compound & case & theory & remark & result \\
\hline
α-cristobalite SiO$_{2}$ (101) with silanol number α$_{OH}$ = 4.9 nm⁻² (single silanols) & S atom (in HNiS; bonded to H and Ni; accepting an H bond from O) of the adsorbed product of the step O-Ni(C5H5)* + H2S → O-Ni(SH)* + CpH (earlier: NiCp2 binds at O-H and loses Cp as CpH), adsorbate coverage of 0.61 per nm² & PBEsol ΔSCF on r²SCAN+rVV10 geometries & its lab check passed, but had no case like this; the product may have lower forms & BE(S 2p3/2) relative to E$_{vac}$ of the surface prior to adsorption (single-line experimental calibration) 168.58 eV \\
pristine C54 TiSi$_{2}$(001) & S atom (bonded to Si and Ti of the surface) of reacted SO2 (split into 2 × O (on Si and Ti) and S (on Si and Ti)), adsorbate coverage of 0.64 per nm² & RPBE ΔSCF on r²SCAN+rVV10 geometries & its lab check passed, but had no case like this; the thin slab distorts; the surface is metastable, as it has a lower form; other products may be lower & S 2p3/2 BE (vs. E$_{F}$, one-point calibration to experiment) 160.80 eV \\